{"compound": "free-standing 6-cation-layer (01-11) slab of hexagonal P-3m1 La2O3", "system": "each face with 1 O swapped for 2 Cl apiece per 55 Å² cell, 2 × 1 lateral supercell, indexing cell 3.9 × 3.9 × 6.1 Å", "method": "r2SCAN+rVV10", "remark": "not checked against measurements", "spacing between cation layers 1 and 2 (counted from the surface, mean of both faces) [Å]": 2.949, "spacing between cation layers 2 and 3 (counted from the surface, mean of both faces) [Å]": 3.032, "spacing between cation layers 3 and 4 (counted from the surface, mean of both faces) [Å]": 2.951}
{"compound": "unsupported 12-cation-layer (011) slab cleaved from ferroelectric o-Hf0.5Zr0.5O2 (Pca21)", "system": "polarization along the c axis, alternating Hf/Zr layers, bare surfaces", "method": "r2SCAN+rVV10", "remark": "not checked against measurements; it may have no barrier to the lower form; only metastable", "spacing between cation layers 1 and 2 (counted from the polarization's positive face) [Å]": 1.764, "spacing between cation layers 2 and 3 (counted from the polarization's positive face) [Å]": 1.728, "spacing between cation layers 3 and 4 (counted from the polarization's positive face) [Å]": 1.812, "spacing between cation layers 4 and 5 (counted from the polarization's positive face) [Å]": 1.800, "spacing between cation layers 5 and 6 (counted from the polarization's positive face) [Å]": 1.810, "spacing between cation layers 6 and 7 (counted from the polarization's positive face) [Å]": 1.783}
{"compound": "substrate-free HfO2 film 5 cation layers thick, cut parallel to the (111) plane of the cubic Fm-3m crystal", "system": "4 H2O adsorbed on each surface per 44 Å² cell", "method": "r2SCAN+rVV10", "remark": "not checked against measurements; the film left that phase as it relaxed, and what it became depends on the search", "spacing between cation layers 1 and 2 (counted from the surface, mean of both faces) [Å]": 3.043, "spacing between cation layers 2 and 3 (counted from the surface, mean of both faces) [Å]": 3.010}
{"compound": "unsupported 6-cation-layer (010) slab cleaved from ferroelectric o-ZrO2 (Pca21)", "system": "P ∥ c, 4 H2O(ads) per face, 27 Å² cell", "method": "r2SCAN+rVV10", "remark": "not checked against measurements", "spacing between cation layers 1 and 2 (counted from the surface, mean of both faces) [Å]": 2.319, "spacing between cation layers 2 and 3 (counted from the surface, mean of both faces) [Å]": 2.706, "spacing between cation layers 3 and 4 (counted from the surface, mean of both faces) [Å]": 2.349}
{"compound": "a free-standing (0001) film of 6 cation layers cut from wurtzite (P63mc) AlN", "system": "2×2 cell, with 1 × (F⁻ added on the positive face and H⁺ added on the negative face) per 33 Å² cell, faces named by its polarization as cut", "method": "r2SCAN+rVV10", "remark": "not checked against measurements; the film left that phase as it relaxed, and what it became depends on the search", "spacing between cation layers 1 and 2 (counted from the polarization's positive face) [Å]": 2.374, "spacing between cation layers 2 and 3 (counted from the polarization's positive face) [Å]": 2.738, "spacing between cation layers 3 and 4 (counted from the polarization's positive face) [Å]": 2.433, "spacing between cation layers 4 and 5 (counted from the polarization's positive face) [Å]": 2.712, "spacing between cation layers 5 and 6 (counted from the polarization's positive face) [Å]": 2.371}